First-principles data

According to DFT-PBEsol, CuPt-ordered In2AsSb (space group R3m) (-0.5% biaxial strain in the (10-10) plane) (remark: doubtful) has a density of states N(E) averaged over approximately EF ± 0.2 eV of 0.035 states/eV per atom.
At the DFT-PBEsol level, Na3BaLuSe4 (space group #215) (+1.5% strain applied along the [001] axis) shows a hole effective mass (harmonic mean over directions) of 1.158 m0, a strain energy per atom of 0.549 meV/atom and a uniaxial stress (tension positive) of 0.401 GPa.